Calculated properties

DFT (r2SCAN) run on ordered MgSe0.125S0.125Te0.75 [Pm], -2% strain applied along the [010] axis finished: elastic strain energy = 1.647 meV per atom, applied uniaxial stress (σ > 0 for tension) = -0.852 GPa
SevenNet-l3i5 (machine-learned potential) run on Mn2CoGa [F-43m], (001) plane strained biaxially by +3.6% finished: elastic strain energy = 6.984 meV per atom, average in-plane stress (σxx + σyy)/2 (tensile > 0) = 2.521 GPa
DFT-PBEsol run on LiSrP [P-6m2], (11-20) biaxial strain, ε∥ = +2.4%, ε⊥ = 0 finished: elastic strain energy = 8.378 meV per atom, average in-plane stress (σxx + σyy)/2 (tensile > 0) = 2.419 GPa
r2SCAN+D3(BJ)-ATM run on ordered SnS1.5Se0.5 [P-1], (100) plane strained biaxially by -0.8% finished: elastic strain energy = 1.492 meV per atom, average in-plane stress (σxx + σyy)/2 (tensile > 0) = -1.244 GPa
DFT-PBEsol run on RbBe2F5 [C2], +2.25% shear strain between [001] and [010] finished: elastic strain energy = 0.266 meV per atom, σ_shear = 0.264 GPa
HISS run on BaScSiF [P4/nmm], (100) plane strained biaxially by -0.75% finished: elastic strain energy = 0.836 meV per atom, average in-plane stress (σxx + σyy)/2 (tensile > 0) = -0.718 GPa
DFT-PBEsol run on AgAuSn8 [C222], (100) plane strained biaxially by -1% (remark: doubtful) finished: elastic strain energy = 1.313 meV per atom
DFT-PBEsol run on wurtzite-derived Mg2PN3, (100) plane strained biaxially by -1% finished: elastic strain energy = 1.871 meV per atom, average in-plane stress (σxx + σyy)/2 (tensile > 0) = -2.769 GPa
r2SCAN+SOC run on TaNO [C2/m], -1.2% biaxial strain in the (100) plane finished: elastic strain energy = 4.484 meV per atom, average in-plane stress (σxx + σyy)/2 (tensile > 0) = -4.446 GPa
SevenNet-0 (machine-learned potential) run on La2GaAl2Ge [P-6m2], (0001) biaxial strain, ε∥ = +1%, ε⊥ = 0 finished: elastic strain energy = 2.555 meV per atom, average in-plane stress (σxx + σyy)/2 (tensile > 0) = 1.633 GPa
DFT (LDA) run on beryllium oxide [P42/mnm], -2% strain applied along the [110] axis finished: elastic strain energy = 3.244 meV per atom, applied uniaxial stress (σ > 0 for tension) = -7.021 GPa
GAM run on chalcopyrite cadmium germanium arsenide, +1.5% strain applied along the [110] axis finished: elastic strain energy = 1.107 meV per atom, applied uniaxial stress (σ > 0 for tension) = 0.933 GPa
DFT (r2SCAN) run on Hf2S [P63/mmc], -0.75% biaxial strain in the (0001) plane finished: elastic strain energy = 1.808 meV per atom, average in-plane stress (σxx + σyy)/2 (tensile > 0) = -1.847 GPa
GFN1-xTB (tight binding) run on ordered Ga0.75Al0.25N [P-43m], under uniaxial strain of +1.6% in the [001] direction, other dimensions fixed finished: elastic strain energy = 1.484 meV per atom, applied uniaxial stress (σ > 0 for tension) = 2.304 GPa
optPBE-vdW run on InGaSe2Te [Cm], (001) plane strained biaxially by -1.5% finished: elastic strain energy = 4.011 meV per atom, average in-plane stress (σxx + σyy)/2 (tensile > 0) = -1.422 GPa
DFT (r2SCAN) run on ordered CdS0.2Te0.8 [R3m], -1.6% strain applied along the [1-100] axis finished: elastic strain energy = 1.068 meV per atom, applied uniaxial stress (σ > 0 for tension) = -0.636 GPa
SevenNet-l3i5+D3(BJ) (machine-learned potential) run on SrMg2Bi2 [I4/mmm], (001) biaxial strain, ε∥ = +2%, ε⊥ = 0 finished: elastic strain energy = 4.883 meV per atom, average in-plane stress (σxx + σyy)/2 (tensile > 0) = 1.223 GPa
DFT (r2SCAN) run on ordered Ga0.5Al0.5P [P-4m2], (110) biaxial strain, ε∥ = -2.4%, ε⊥ = 0 finished: elastic strain energy = 16.38 meV per atom, average in-plane stress (σxx + σyy)/2 (tensile > 0) = -5.488 GPa
SevenNet-0 (machine-learned potential) run on MnIn [P6/mmm], +2% strain applied along the [11-20] axis finished: elastic strain energy = 2.105 meV per atom, applied uniaxial stress (σ > 0 for tension) = 1.694 GPa
DFT (r2SCAN) run on TeO3 [R-3c], +1.6% biaxial strain in the (10-10) plane, other dimensions held finished: elastic strain energy = 6.377 meV per atom, average in-plane stress (σxx + σyy)/2 (tensile > 0) = 5.351 GPa
DFT (LDA) run on BSi2As [I-42d], -0.5% biaxial strain in the (100) plane finished: elastic strain energy = 0.580 meV per atom, average in-plane stress (σxx + σyy)/2 (tensile > 0) = -1.145 GPa
DFT-PBEsol run on Be5Pt [F-43m], (001) biaxial strain, ε∥ = -3.6%, ε⊥ = 0 finished: elastic strain energy = 37.22 meV per atom, average in-plane stress (σxx + σyy)/2 (tensile > 0) = -20.05 GPa
MACE-MPA-0+D3(BJ) (machine-learned potential) run on InSiTe3 [P-31m], -1.6% strain applied along the [1-100] axis finished: elastic strain energy = 1.372 meV per atom, applied uniaxial stress (σ > 0 for tension) = -0.897 GPa
PET-OMat-S (machine-learned potential) run on K3HCl2 [P-3m1], +0.75% strain applied along the [11-20] axis finished: elastic strain energy = 0.099 meV per atom, applied uniaxial stress (σ > 0 for tension) = 0.141 GPa